Simulation summary

formula	symmetry	case	method	remark	result
HfPd2In	#123	-	r²SCAN+D3(BJ)-ATM+SOC	-	D(E) averaged from about 0.4 eV below to about 0.4 eV above EF 0.457 states/eV per atom
Ca2Pt7GaP3	I-4m2	neutral Pt vacancy (site 3 of 4), 26-atom cell, from the pure elements	DFT-r2SCAN	-	ΔEf 1.09 eV
Zr2IrPtSi2	#31	neutral zirconium on the iridium site (Zr_Ir), 24-atom cell	DFT-HSE06	-	D(E) averaged from about 0.4 eV below to about 0.4 eV above EF 0.353 states/eV per atom
CoNiAl3	Imm2	(010) surface, 3.6 Å film	DFT-PBEsol	-	work function 4.44 eV
ordered WS0.5Se0.5Te	#156	antimony substitutional on tellurium (Sb_Te) (site 1 of 2), 25% Sb	MS2	doubtful	total magnetization of the cell 0.232 μB; maximum site-projected spin moment 0.101 μB
BaGdO3(10-10) surface	#167	5.3 Å film	DFT-PBEsol	-	mean nearest-neighbor separation 2.168 Å; z_max − z_min of the slab's atomic positions 4.547 Å; minimum nearest-neighbour distance 2.015 Å
MgVGe(100) surface	#129	5.7 Å film	DFT-PBEsol	-	mean nearest-neighbor separation 2.571 Å; z_max − z_min of the slab's atomic positions 4.026 Å; minimum nearest-neighbour distance 2.476 Å
InAlBP3	#31	tin substitutional on indium (Sn_In), 1 in 4	DFT-PBEsol	doubtful	substitution energy E_sub 0.72 eV
cobalt monoselenide	#164	neutral vacant selenium site (Vac_Se), 36-atom cell	r²SCAN+rVV10	doubtful: the cells may be in different spin or electronic states, so their differences needn't come from the stated change	D(E) averaged from about 0.4 eV below to about 0.4 eV above EF 0.704 states/eV per atom; total magnetization of the cell 36.16 μB
CaFeSbO5	C2/c	neutral Xe interstitial, 32-atom cell, from the pure elements	r²SCAN+rVV10	doubtful: it includes the strain energy of another functional's geometry	ΔEf 4.94 eV
HfZn3Ga3	#166	lead substitutional on gallium (Pb_Ga), 1 in 12	rev-vdW-DF2	doubtful: it includes the strain energy of another functional's geometry	substitution energy E_sub 0.99 eV
Co3CuAu5In6	#8	close pair	DFT-HSE06	doubtful	total magnetization of the cell 11.95 μB
HgZn2S3	R3	neutral Zn-on-Hg antisite (site 1 of 2), 24-atom cell, from the pure elements	PET-MAD-S 1.6 (machine-learned potential)	-	ΔEf -1.68 eV
LaYCo2(010) surface	#38	6.0 Å film	optB86b-vdW	-	D(E) averaged from about 0.2 eV below to about 0.2 eV above EF 1.251 states/eV per atom
PtAu4Ag(110) surface	#36	8.4 Å film	DFT-HSE06	doubtful: it includes the strain energy of another functional's geometry	specific surface energy 1.09 J m-2
CoNi3Cu2(0001) surface	#164	6.1 Å film	DFT-PBEsol	-	mean nearest-neighbor separation 2.466 Å; z_max − z_min of the slab's atomic positions 4.092 Å; minimum nearest-neighbour distance 2.465 Å
corundum-type divanadium trioxide(10-11) surface	#167	6.0 Å film	HISS	-	IP 6.19 eV
Ba2YPdO6	Fm-3m	neutral Ba interstitial, 40-atom cell	DFT-PBEsol	-	D(E) averaged from about 0.4 eV below to about 0.4 eV above EF 0.555 states/eV per atom
ordered In0.2Ga0.8As0.2Sb0.8	#160	neutral interstitial gallium (Ga_i), 30-atom cell	DFT-HSE06	-	D(E) averaged from about 0.4 eV below to about 0.4 eV above EF 0.144 states/eV per atom
Zr4Rh4InGa3	Imm2	-	DFT-r2SCAN	-	ρ 8.773 g/cm^3; mean nearest-neighbor separation 2.645 Å; unit-cell parameter a 4.400 Å; unit-cell parameter b 12.28 Å; unit-cell parameter c 7.713 Å; average distance from Ga to its 3 nearest neighbors 2.531 Å
Mn2Fe3Pd3Ni2	P4mm	(110) surface, 3.8 Å film	SevenNet-0 (machine-learned potential)	not the ground state	specific surface energy 1.23 J m-2
Sc3Ag2RhGe3	#38	-	DFT-PBEsol	-	V/N 17.3 Å3/atom
LaIrCoO6(11-20) surface	#149	5.0 Å film	DFT-PBEsol	-	maximum site-projected spin moment 2.551 μB
Cu3SbTe4(010) surface	#31	14.6 Å film	DFT-PBEsol	-	work function 4.94 eV